{"compound": "gaseous NbCl4(OtBu)⁺", "system": "doublet, cation of: (tert-butoxo)tetrachloroniobium", "method": "ωB97X-D3(BJ)", "remark": "the ion is at best metastable", "Nb partial atomic charge (Hirshfeld) [e]": 0.83, "lowest Hirshfeld partial charge on any Cl atom [e]": -0.06, "highest q_Hirshfeld among the Cl atoms [e]": 0.04, "OtBu Hirshfeld charge [e]": 0.22, "Hirshfeld spin population on the Nb atom": 0.01, "lowest Hirshfeld atomic spin density among the Cl atoms": 0.00}
{"compound": "gaseous Nb(SiMe3)Cl4⁻", "system": "doublet, anion of: tetrachloro(trimethylsilyl)niobium", "method": "ωB97X-D3(BJ)", "Nb partial atomic charge (Hirshfeld) [e]": 0.48, "sum of Hirshfeld atomic charges over the trimethylsilyl ligand [e]": -0.26, "lowest Hirshfeld partial charge on any Cl atom [e]": -0.33, "highest q_Hirshfeld among the Cl atoms [e]": -0.27, "Hirshfeld spin population on the Nb atom": 0.82, "SiMe3 Hirshfeld spin population": 0.03}
{"compound": "gaseous NbF4(OiPr)", "system": "name: tetrafluoro(isopropoxo)niobium", "method": "ωB97X-D3(BJ)", "Nb partial atomic charge (Hirshfeld) [e]": 1.08, "lowest Hirshfeld partial charge on any F atom [e]": -0.28, "highest q_Hirshfeld among the F atoms [e]": -0.26, "Hirshfeld charge on the isopropoxide ligand [e]": -0.01}